Simulation summary

crystal, symmetry, system, functional, result
U8VMo2Tc intermetallic, Pmmm, (001) slab, LDA, surface energy σ 2.57 J/m2
mercury beryllium iodide (HgBe5I12), I222, -, r2SCAN, average volume per atom 39.7 Å³ per atom
rubidium tin oxide (Rb4SnO4), P21/c, -, r2SCAN, theoretical density 4.23 g/cm^3; signed distance to the hull of all other phases (positive above) -59 meV per atom; cohesion energy 3.58 eV per atom
magnesium aluminum tantalum oxide (MgAl2Ta2O9), Cc, -, r2SCAN, theoretical density 6.75 g/cm^3; signed distance to the hull of all other phases (positive above) 61 meV per atom; cohesion energy 6.74 eV per atom